Simulation summary

Crystal, Space group, Case, Functional, Remark, Result
triclinic CaSi₂O₅, -, "tin incorporated on the silicon sublattice (SnSi) (site 5 of 5), 1 of 8 replaced", r²SCAN, -, calculated largest energy gap near the Fermi level 4.348 eV; calculated E_LUMO − E_HOMO 4.348 eV
D03-ordered triiron aluminide, -, "neutral hydrogen interstitial (Hᵢ), 32-site supercell", BEEF-vdW, -, "near-Fermi-level density of states (DOS, window half-width ≈ 0.4 eV) 0.917 states/eV per atom; electron spin polarization in an energy window around EF -43.57 %; total spin moment per cell 48.76 Bohr magnetons; highest spin magnetic moment among all atomic sites 2.448 Bohr magnetons"
Ge2 O1 Sc4, No. 139, -, HSE12s, -, "near-Fermi-level density of states (DOS, window half-width ≈ 0.4 eV) 0.641 states/eV per atom"
Cl6 Cs1 Li1 Te1, No. 149, "neutral chlorine interstitial (Clᵢ), 27-site supercell", r²SCAN, "doubtful: the cell, or its vacuum, may be too small for this result", total spin moment per cell 0.333 Bohr magnetons; highest spin magnetic moment among all atomic sites 0.197 Bohr magnetons
Cr1 Mo4 V8, No. 12, "(110) face, slab thickness = 7.6 Å", SevenNet-l3i5 (machine-learned potential), -, E_surf 3.09 J/m2
Al2 C1, No. 164, -, HISS, -, "near-Fermi-level density of states (DOS, window half-width ≈ 0.4 eV) 0.111 states/eV per atom"
Hf2 N4 Ti1 Zr1, No. 123, "lead incorporated on the zirconium sublattice (PbZr), 1 of 4 replaced", HSE06, -, "near-Fermi-level density of states (DOS, window half-width ≈ 0.4 eV) 0.274 states/eV per atom"
manganese ditelluride, No. 164, "aluminum incorporated on the manganese sublattice (AlMn), 1 of 9 replaced", LDA, doubtful: it includes the strain energy of another functional's geometry, substitution energy E_sub -0.83 eV
BaCaRu3O10, Cm, -, GAM, doubtful: it includes the strain energy of another functional's geometry, ΔEf -1.11 eV per atom
Ca1 Pd2 Sc2, No. 127, "(100) face, slab thickness = 11.7 Å", HISS, doubtful, "near-Fermi-level density of states (DOS, window half-width ≈ 0.2 eV) 0.601 states/eV per atom"
Ca1 Pb1 S4 Sr2, No. 10, "neutral antisite lead on the calcium sublattice (PbCa), 32-site supercell", HSE06, -, mean radial displacement of the defect's first coordination shell (positive outward) 0.076 Å; maximum change in position of a host atom 0.078 Å
In3 Se4, -, 2D sheet, r2SCAN+rVV10, doubtful, WF 5.14 eV